Computed values

When an O atom (bonded to 4 In; 2.74 Å from the defect) at an O vacancy (charge 0; the missing O was bonded to 3 In and 1 Zn; nearest metals In at 1.6 Å, In at 2.1 Å, In at 2.4 Å, Zn at 2.7 Å and In at 3.7 Å) in amorphous indium zinc oxide with an atomic In:Zn ratio of 2:1 is calculated with DFT (r2SCAN) (remark: not checked against measurements; a learned potential made the glass; it may ionize in a larger cell; with the core hole its sign may differ), the O 1s XPS binding energy shift (initial-state approximation) referenced to the mean of all O sites in the defect-free film is 0.09 eV and the initial-state chemical shift of the O 1s XPS binding energy from the same atom's defect-free value is 0.15 eV.

We ran DFT (r2SCAN) on an O atom (bonded to 1 In, 2 Ga and 1 Zn; 3.82 Å from the defect) at an O vacancy holding one H (charge -1; as H on metal; the missing O was bonded to 1 In and 2 Ga; nearest metals Ga at 1.9 Å, Ga at 2.0 Å, In at 2.3 Å, In at 3.0 Å and Zn at 3.5 Å) in amorphous 2:1:1 indium-gallium-zinc oxide (remark: not checked against measurements; a learned potential made the glass; it may ionize in a larger cell; metals trap two of the electrons, and in HSE06 such forms are almost never as stable as charge +1; without the cell's charged background, about 0.2 eV higher per unit of positive charge; with the core hole its sign may differ) and found that its O 1s XPS binding energy shift (initial-state approximation) referenced to the mean of all O sites in the defect-free film is 0.40 eV and its initial-state chemical shift of the O 1s XPS binding energy from the same atom's defect-free value is 0.34 eV.

We ran DFT (r2SCAN) on an O atom (bonded to 1 In and 2 Ga; 3.13 Å from the defect) at an O vacancy (charge +2; the missing O was bonded to 1 In, 1 Ga and 1 Zn; nearest metals Zn at 2.4 Å, Ga at 2.8 Å, In at 2.9 Å, Ga at 3.1 Å and Ga at 3.2 Å) in amorphous In-Ga-Zn oxide (In:Ga:Zn = 1:2:1) (remark: not checked against measurements; a learned potential made the glass; without the cell's charged background, about 0.2 eV higher per unit of positive charge; with the core hole its sign may differ) and found that its O 1s XPS binding energy shift (initial-state approximation) referenced to the mean of all O sites in the defect-free film is 0.82 eV and its initial-state chemical shift of the O 1s XPS binding energy from the same atom's defect-free value is 0.22 eV.

When an O atom (bonded to 1 In and 2 Ga; 2.56 Å from the defect) at an O vacancy holding one H (charge +1; as H on metal; the missing O was bonded to 2 In and 1 Ga; nearest metals Ga at 1.9 Å, In at 1.9 Å, In at 2.5 Å, Ga at 2.9 Å and Zn at 3.0 Å) in amorphous 2:3:1 indium-gallium-zinc oxide is calculated with DFT (r2SCAN) (remark: not checked against measurements; a learned potential made the glass; without the cell's charged background, about 0.2 eV higher per unit of positive charge; with the core hole its sign may differ), the O 1s XPS binding energy shift (initial-state approximation) referenced to the mean of all O sites in the defect-free film is 0.26 eV and the initial-state chemical shift of the O 1s XPS binding energy from the same atom's defect-free value is 0.55 eV.

When an O atom (bonded to 3 Ga; 3.17 Å from the defect) at an O vacancy (charge 0; the missing O was bonded to 2 Ga and 1 Zn; nearest metals Ga at 1.5 Å, Ga at 1.5 Å, Zn at 2.3 Å, Ga at 2.9 Å and Ga at 3.3 Å) in amorphous gallium zinc oxide with an atomic Ga:Zn ratio of 2:1 is calculated with DFT (r2SCAN) (remark: not checked against measurements; a learned potential made the glass; with the core hole its sign may differ), the O 1s XPS binding energy shift (initial-state approximation) referenced to the mean of all O sites in the defect-free film is 0.12 eV and the initial-state chemical shift of the O 1s XPS binding energy from the same atom's defect-free value is 0.01 eV.

We ran DFT (r2SCAN) on an O atom (bonded to 2 In and 1 Ga; to 2 In, 1 Ga and 1 Zn without the defect; 2.61 Å from the defect) at an O vacancy with one H 3.6 Å away (charge -1; as H on metal; the missing O was bonded to 2 In, 1 Ga and 1 Zn; the metals nearest to the vacant site are Zn at 1.8 Å, In at 1.8 Å, Zn at 2.5 Å, In at 2.7 Å and In at 3.5 Å) in amorphous In-Ga-Zn oxide (In:Ga:Zn = 4:1:1) (remark: not checked against measurements; a learned potential made the glass; it may ionize in a larger cell; metals trap two of the electrons, and in HSE06 such forms are almost never as stable as charge +1; without the cell's charged background, about 0.2 eV higher per unit of positive charge; with the core hole its sign may differ) and found that its O 1s XPS binding energy shift (initial-state approximation) referenced to the mean of all O sites in the defect-free film is 0.01 eV and its initial-state chemical shift of the O 1s XPS binding energy from the same atom's defect-free value is -0.10 eV.

When an O atom (bonded to 3 Ga; 2.39 Å from the defect) at interstitial H (charge -1; as H on metal; nearest metals Ga at 1.7 Å, Ga at 1.9 Å, Ga at 2.8 Å, Ga at 3.2 Å and Ga at 3.3 Å) in amorphous-phase Ga2O3 is calculated with DFT (r2SCAN) (remark: not checked against measurements; a learned potential made the glass; usually not the lowest form at this charge; without the cell's charged background, about 0.2 eV higher per unit of positive charge; with the core hole its sign may differ), the O 1s XPS binding energy shift (initial-state approximation) referenced to the mean of all O sites in the defect-free film is -0.38 eV and the initial-state chemical shift of the O 1s XPS binding energy from the same atom's defect-free value is -0.75 eV.

When an O atom (bonded to 2 In and 2 Zn; 2.59 Å from the defect) at interstitial H (charge -1; as H on metal; nearest metals Zn at 1.7 Å, Zn at 1.7 Å, Zn at 2.1 Å, In at 3.4 Å and Zn at 3.5 Å) in amorphous In-Zn oxide (In:Zn = 1:1) is calculated with DFT (r2SCAN) (remark: not checked against measurements; a learned potential made the glass; usually not the lowest form at this charge; includes a lasting rearrangement of the glass; without the cell's charged background, about 0.2 eV higher per unit of positive charge; with the core hole its sign may differ), the O 1s XPS binding energy shift (initial-state approximation) referenced to the mean of all O sites in the defect-free film is -0.01 eV and the initial-state chemical shift of the O 1s XPS binding energy from the same atom's defect-free value is 0.01 eV.

We ran DFT (r2SCAN) on an O atom (bonded to 2 In and 1 Zn; 3.97 Å from the defect) at an O vacancy with one H 2.2 Å away (charge -1; as H on metal; the missing O was bonded to 1 In and 3 Zn; the metals nearest to the vacant site are Zn at 1.6 Å, In at 1.9 Å, Zn at 2.1 Å, Zn at 2.2 Å and Zn at 3.2 Å) in amorphous indium zinc oxide with an atomic In:Zn ratio of 1:3 (remark: not checked against measurements; a learned potential made the glass; the structure isn't a minimum in HSE06; it may ionize in a larger cell; metals trap two of the electrons, and in HSE06 such forms are almost never as stable as charge +1; without the cell's charged background, about 0.2 eV higher per unit of positive charge; with the core hole its sign may differ) and found that its O 1s XPS binding energy shift (initial-state approximation) referenced to the mean of all O sites in the defect-free film is -0.42 eV and its initial-state chemical shift of the O 1s XPS binding energy from the same atom's defect-free value is -0.17 eV.

When an O atom (bonded to 2 In and 1 Ga; 2.82 Å from the defect) at interstitial H (charge -1; as H on metal; nearest metals Ga at 1.6 Å, In at 2.3 Å, In at 3.0 Å, Ga at 3.4 Å and In at 3.5 Å) in amorphous In-Ga oxide (In:Ga = 3:1) is calculated with DFT (r2SCAN) (remark: not checked against measurements; a learned potential made the glass; usually not the lowest form at this charge; includes a lasting rearrangement of the glass; without the cell's charged background, about 0.2 eV higher per unit of positive charge; with the core hole its sign may differ), the O 1s XPS binding energy shift (initial-state approximation) referenced to the mean of all O sites in the defect-free film is -0.30 eV and the initial-state chemical shift of the O 1s XPS binding energy from the same atom's defect-free value is 0.01 eV.

When an O atom (bonded to 2 In and 1 Ga; to 3 In and 1 Ga without the defect; 3.31 Å from the defect) at an O vacancy holding two H (charge +2; as one H on metal and a hydroxyl; the missing O was bonded to 1 In and 2 Ga; nearest metals Ga at 1.8 Å, Ga at 2.0 Å, In at 2.6 Å, In at 3.3 Å and In at 3.3 Å) in amorphous indium gallium oxide with an atomic In:Ga ratio of 2:1 is calculated with DFT (r2SCAN) (remark: not checked against measurements; a learned potential made the glass; includes a lasting rearrangement of the glass; without the cell's charged background, about 0.2 eV higher per unit of positive charge; with the core hole its sign may differ), the O 1s XPS binding energy shift (initial-state approximation) referenced to the mean of all O sites in the defect-free film is 0.47 eV and the initial-state chemical shift of the O 1s XPS binding energy from the same atom's defect-free value is 0.13 eV.

When an O atom (bonded to 2 In and 2 Ga; 2.89 Å from the defect) at an O vacancy (charge +2; the missing O was bonded to 1 In and 3 Ga; nearest metals Ga at 1.8 Å, Ga at 2.3 Å, In at 2.8 Å, Ga at 3.2 Å and Ga at 3.5 Å) in amorphous In-Ga oxide (In:Ga = 1:2) is calculated with DFT (r2SCAN) (remark: not checked against measurements; a learned potential made the glass; without the cell's charged background, about 0.2 eV higher per unit of positive charge; with the core hole its sign may differ), the O 1s XPS binding energy shift (initial-state approximation) referenced to the mean of all O sites in the defect-free film is -0.16 eV and the initial-state chemical shift of the O 1s XPS binding energy from the same atom's defect-free value is -0.13 eV.

When an O atom (bonded to 3 Ga; 3.45 Å from the defect) at an O vacancy holding one H (charge -1; as H on metal; the missing O was bonded to 2 Ga and 1 Zn; nearest metals Ga at 1.4 Å, Ga at 1.8 Å, Zn at 2.8 Å, Ga at 3.2 Å and Ga at 3.3 Å) in amorphous Ga-Zn oxide (Ga:Zn = 5:1) is calculated with DFT (r2SCAN) (remark: not checked against measurements; a learned potential made the glass; metals trap two of the electrons; without the cell's charged background, about 0.2 eV higher per unit of positive charge; with the core hole its sign may differ), the O 1s XPS binding energy shift (initial-state approximation) referenced to the mean of all O sites in the defect-free film is -0.19 eV and the initial-state chemical shift of the O 1s XPS binding energy from the same atom's defect-free value is -0.07 eV.

We ran DFT (r2SCAN) on an O atom (bonded to 2 Ga and 1 Zn; 3.36 Å from the defect) at two interstitial H from a split H2 (charge 0; as one H on metal and a hydroxyl; the metals nearest to either H are In at 1.9 Å, Zn at 2.4 Å, Zn at 2.4 Å, Zn at 2.5 Å and Zn at 2.5 Å) in amorphous 2:1:2 indium-gallium-zinc oxide (remark: not checked against measurements; a learned potential made the glass; with the core hole its sign may differ) and found that its O 1s XPS binding energy shift (initial-state approximation) referenced to the mean of all O sites in the defect-free film is -0.11 eV and its initial-state chemical shift of the O 1s XPS binding energy from the same atom's defect-free value is -0.02 eV.

When an O atom (bonded to 1 Ga and 2 Zn; 3.26 Å from the defect) at an O vacancy holding one H (charge -1; as H on metal; the missing O was bonded to 1 Ga and 3 Zn; nearest metals Zn at 1.7 Å, Ga at 1.7 Å, Zn at 1.8 Å, Zn at 2.1 Å and Zn at 3.7 Å) in amorphous gallium zinc oxide with an atomic Ga:Zn ratio of 1:1 is calculated with DFT (r2SCAN) (remark: not checked against measurements; a learned potential made the glass; it may ionize in a larger cell; metals trap two of the electrons; without the cell's charged background, about 0.2 eV higher per unit of positive charge; with the core hole its sign may differ), the O 1s XPS binding energy shift (initial-state approximation) referenced to the mean of all O sites in the defect-free film is -0.73 eV and the initial-state chemical shift of the O 1s XPS binding energy from the same atom's defect-free value is -0.03 eV.

We ran DFT (r2SCAN) on an O atom (bonded to 3 In; 3.71 Å from the defect) at an O vacancy with one H 2.0 Å away (charge -1; as H on metal; the missing O was bonded to 3 In; the metals nearest to the vacant site are In at 1.7 Å, In at 1.7 Å, In at 2.2 Å, Ga at 3.6 Å and Ga at 3.6 Å) in amorphous 3:1:2 indium-gallium-zinc oxide (remark: not checked against measurements; a learned potential made the glass; metals trap two of the electrons, and in HSE06 such forms are almost never as stable as charge +1; without the cell's charged background, about 0.2 eV higher per unit of positive charge; with the core hole its sign may differ) and found that its O 1s XPS binding energy shift (initial-state approximation) referenced to the mean of all O sites in the defect-free film is -0.40 eV and its initial-state chemical shift of the O 1s XPS binding energy from the same atom's defect-free value is 0.03 eV.

When an O atom (bonded to 3 Ga; 2.82 Å from the defect) at an O vacancy with one H 2.2 Å away (charge -1; as H on metal; the missing O was bonded to 3 Ga; the metals nearest to the vacant site are Ga at 1.5 Å, Ga at 1.6 Å, Ga at 2.2 Å, In at 3.2 Å and Ga at 3.4 Å) in amorphous indium gallium oxide with an atomic In:Ga ratio of 1:5 is calculated with DFT (r2SCAN) (remark: not checked against measurements; a learned potential made the glass; metals trap two of the electrons, and in HSE06 such forms are almost never as stable as charge +1; without the cell's charged background, about 0.2 eV higher per unit of positive charge; with the core hole its sign may differ), the O 1s XPS binding energy shift (initial-state approximation) referenced to the mean of all O sites in the defect-free film is 0.02 eV and the initial-state chemical shift of the O 1s XPS binding energy from the same atom's defect-free value is -0.12 eV.

When an O atom (bonded to 3 In and 1 Ga; 3.36 Å from the defect) at an O vacancy with one H 2.1 Å away (charge -1; as H on metal; the missing O was bonded to 1 In and 2 Ga; the metals nearest to the vacant site are Ga at 1.4 Å, In at 1.7 Å, Ga at 2.5 Å, Ga at 3.4 Å and Ga at 3.4 Å) in amorphous indium gallium oxide with an atomic In:Ga ratio of 1:1 is calculated with DFT (r2SCAN) (remark: not checked against measurements; a learned potential made the glass; the structure isn't a minimum in HSE06; metals trap two of the electrons, and in HSE06 such forms are almost never as stable as charge +1; without the cell's charged background, about 0.2 eV higher per unit of positive charge; with the core hole its sign may differ), the O 1s XPS binding energy shift (initial-state approximation) referenced to the mean of all O sites in the defect-free film is -0.10 eV and the initial-state chemical shift of the O 1s XPS binding energy from the same atom's defect-free value is -0.36 eV.

We ran DFT (r2SCAN) on an O atom (bonded to 2 Ga and 1 Zn; 3.02 Å from the defect) at an O vacancy with one H 2.3 Å away (charge -1; as H on metal; the missing O was bonded to 1 Ga and 3 Zn; the metals nearest to the vacant site are Ga at 1.5 Å, Zn at 1.7 Å, Zn at 1.7 Å, Zn at 2.6 Å and In at 3.4 Å) in amorphous 1:3:6 indium-gallium-zinc oxide (remark: not checked against measurements; a learned potential made the glass; metals trap two of the electrons, and in HSE06 such forms are almost never as stable as charge +1; without the cell's charged background, about 0.2 eV higher per unit of positive charge; with the core hole its sign may differ) and found that its O 1s XPS binding energy shift (initial-state approximation) referenced to the mean of all O sites in the defect-free film is -0.26 eV and its initial-state chemical shift of the O 1s XPS binding energy from the same atom's defect-free value is -0.11 eV.

We ran DFT (r2SCAN) on an O atom (bonded to 4 Zn; 2.77 Å from the defect) at an O vacancy holding one H (charge +1; as H on metal; the missing O was bonded to 1 Ga and 3 Zn; nearest metals Ga at 1.7 Å, Zn at 2.2 Å, Zn at 2.3 Å, Zn at 2.6 Å and Zn at 3.4 Å) in amorphous gallium zinc oxide with an atomic Ga:Zn ratio of 1:2 (remark: not checked against measurements; a learned potential made the glass; without the cell's charged background, about 0.2 eV higher per unit of positive charge; with the core hole its sign may differ) and found that its O 1s XPS binding energy shift (initial-state approximation) referenced to the mean of all O sites in the defect-free film is -0.12 eV and its initial-state chemical shift of the O 1s XPS binding energy from the same atom's defect-free value is 0.31 eV.

When an O atom (bonded to 1 In, 1 Ga and 1 Zn; 3.73 Å from the defect) at an O vacancy (charge 0; the missing O was bonded to 1 In and 2 Ga; nearest metals Ga at 1.8 Å, In at 1.8 Å, Ga at 2.6 Å, Ga at 3.3 Å and Ga at 3.3 Å) in amorphous In-Ga-Zn oxide (In:Ga:Zn = 1:4:1) is calculated with DFT (r2SCAN) (remark: not checked against measurements; a learned potential made the glass; with the core hole its sign may differ), the O 1s XPS binding energy shift (initial-state approximation) referenced to the mean of all O sites in the defect-free film is -0.34 eV and the initial-state chemical shift of the O 1s XPS binding energy from the same atom's defect-free value is 0.09 eV.

When an O atom (bonded to 2 In and 2 Zn; 3.23 Å from the defect) at an O vacancy holding one H (charge -1; as H on metal; the missing O was bonded to 2 In, 1 Ga and 1 Zn; nearest metals Ga at 1.6 Å, In at 2.1 Å, In at 2.2 Å, Zn at 2.9 Å and Zn at 3.0 Å) in amorphous 3:2:1 indium-gallium-zinc oxide is calculated with DFT (r2SCAN) (remark: not checked against measurements; a learned potential made the glass; it may ionize in a larger cell; metals trap two of the electrons, and in HSE06 such forms are almost never as stable as charge +1; without the cell's charged background, about 0.2 eV higher per unit of positive charge; with the core hole its sign may differ), the O 1s XPS binding energy shift (initial-state approximation) referenced to the mean of all O sites in the defect-free film is -0.37 eV and the initial-state chemical shift of the O 1s XPS binding energy from the same atom's defect-free value is -0.06 eV.

We ran DFT (r2SCAN) on an O atom (bonded to 1 In and 3 Zn; to 4 Zn without the defect; 2.71 Å from the defect) at an O vacancy holding one H (charge +1; as H on metal; the missing O was bonded to 1 Ga and 2 Zn; nearest metals Ga at 1.8 Å, Zn at 1.9 Å, Zn at 2.1 Å, Zn at 2.9 Å and Ga at 3.3 Å) in amorphous 2:1:3 indium-gallium-zinc oxide (remark: not checked against measurements; a learned potential made the glass; without the cell's charged background, about 0.2 eV higher per unit of positive charge; with the core hole its sign may differ) and found that its O 1s XPS binding energy shift (initial-state approximation) referenced to the mean of all O sites in the defect-free film is -0.07 eV and its initial-state chemical shift of the O 1s XPS binding energy from the same atom's defect-free value is 0.19 eV.

When an O atom (bonded to 1 Ga and 3 Zn; 2.86 Å from the defect) at interstitial H (charge +1; as a hydroxyl; nearest metals Ga at 2.5 Å, Zn at 2.6 Å, Zn at 2.9 Å, Zn at 2.9 Å and Zn at 3.0 Å) in amorphous gallium zinc oxide with an atomic Ga:Zn ratio of 1:5 is calculated with DFT (r2SCAN) (remark: not checked against measurements; a learned potential made the glass; without the cell's charged background, about 0.2 eV higher per unit of positive charge; with the core hole its sign may differ), the O 1s XPS binding energy shift (initial-state approximation) referenced to the mean of all O sites in the defect-free film is 0.19 eV and the initial-state chemical shift of the O 1s XPS binding energy from the same atom's defect-free value is 0.13 eV.